First-principles data

We ran HSE06 on r²SCAN+rVV10 geometries on a 5-layer stack of MoS2 in AbA BcB AbA BcB AbA stacking (sites lettered from the bottom, anions in capitals) (remark: not checked against measurements) and found that its Γ-point valence band edge referenced to the upper vacuum level is -5.726 eV, its layer-projected weight of the valence band maximum (VBM) on layer 1 from the bottom is 6 %, its layer-projected weight of the valence band maximum (VBM) on layer 2 from the bottom is 27 %, its layer-projected weight of the valence band maximum (VBM) on layer 3 from the bottom is 36 %, its layer-projected weight of the valence band maximum (VBM) on layer 4 from the bottom is 27 % and its layer-projected weight of the valence band maximum (VBM) on layer 5 from the bottom is 6 %.
When 4-layer WS2 with AbA BcB CbC AcA stacking (stacking sequence read from the bottom up, capital letters denote anions) is calculated with LDA (remark: not checked against measurements), the valence band maximum with respect to the top-surface vacuum level is -5.242 eV and the EC − E_vac,top is -4.244 eV.
We ran HSE06 on r²SCAN+rVV10 geometries on a 5-layer stack of WSe2 in AbA BcB CaC AbA CaC stacking (stacking sequence read from the bottom up, capital letters denote anions) (remark: not checked against measurements) and found that its Γ-point valence band edge referenced to the upper vacuum level is -5.235 eV, its layer-projected weight of the valence band maximum (VBM) on layer 1 from the bottom is 2 %, its layer-projected weight of the valence band maximum (VBM) on layer 2 from the bottom is 13 %, its layer-projected weight of the valence band maximum (VBM) on layer 3 from the bottom is 36 %, its layer-projected weight of the valence band maximum (VBM) on layer 4 from the bottom is 40 % and its layer-projected weight of the valence band maximum (VBM) on layer 5 from the bottom is 10 %.
We ran r²SCAN+rVV10 on a 5-layer stack of BN in Ab Ca Ab Bc Cb stacking (stacking sequence read from the bottom up, capital letters denote anions) (remark: not checked against measurements) and found that its valence band maximum with respect to the top-side vacuum level, at 0.95 of the Γ→K distance is -5.890 eV, its layer-projected weight of the valence band maximum (VBM) on layer 1 from the bottom is 14 %, its layer-projected weight of the valence band maximum (VBM) on layer 2 from the bottom is 78 %, its layer-projected weight of the valence band maximum (VBM) on layer 3 from the bottom is 7 %, its layer-projected weight of the valence band maximum (VBM) on layer 4 from the bottom is 0.00 % and its layer-projected weight of the valence band maximum (VBM) on layer 5 from the bottom is 0.00 %.